{"formula": "β-trisilicon tetranitride", "case": "zirconium at the silicon position, spin-1/2 center with charge -1, near-Cs symmetry", "xc": "r2SCAN on HSE06 geometries", "total spin-up minus spin-down population of the N atoms [electrons]": 0.28, "total spin-up minus spin-down population of the Si atoms [electrons]": 0.26, "total spin-up minus spin-down population of the Zr atoms [electrons]": 0.47}